Task: estimate the r²SCAN result for the Y–vacancy complex (YAl–VAl) in wurtzite AlN [P63mc] (charge -3, atom: Al with 4 N at 1.77 to 1.92 Å, 3.2 Å from the defect).
Answer: Al Bader charge q (ground state) 2.39 e and Bader charge difference Δq of Al (defective minus pristine crystal) -0.01 e

Task: estimate the r2SCAN on r2SCAN+rVV10 geometries result for a surface Al atom (bonded to 3 O, and to N of the adsorbate; 0.3 Å above the adsorbate-free surface's top heavy atom) beside intact adsorbed MeNH2 on clean α-Al2O3(0001) (surface coverage 0.73 nm⁻²).
Answer: ground-state QTAIM charge of Al 2.46 e and Bader atomic charge q(Al) in the core-hole final state, hole charge counted 2.94 e